Computed values

At the r²SCAN level, Ru2Rh4InGa5 in No. 139 shows a DOS near EF (about ±0.4 eV) of 0.307 states/eV per atom, a maximum phonon frequency at Γ (simulation cell) of 250.2 1/cm and a ΔE_mix vs. P4/mmm RuRh2Ga3 and P4/mmm RuRh2In3 of 23.05 meV per atom.
At the r²SCAN level, CaPtIn2 in No. 63 shows a DOS near EF (about ±0.4 eV) of 0.380 states/eV per atom.
According to DFT-LDA, HfZrSn2Se4Te4 in No. 12 has a DOS near EF (about ±0.4 eV) of 0.218 states/eV per atom.
At the WC level, W3NbSi8 in No. 123 shows a DOS near EF (about ±0.4 eV) of 0.196 states/eV per atom.